Calculated properties

| Compound | Symmetry | Functional | Remark | Mean atomic volume [Å³/atom] |
|---|---|---|---|---|
| Mg2ScN | R-3m | DFT-r2SCAN | - | 18 |
| Co2Si3 | P-4c2 | GFN1-xTB (tight binding) | doubtful: it relaxed to a cell whose proportions differ from the given one's by over 8% | 13 |
| triclinic AsBaCuOSr | P-1 | DFT-HSE06 | - | 23 |
| MgSc2SiO6 | R-3 | DFT-HSE06 | - | 10 |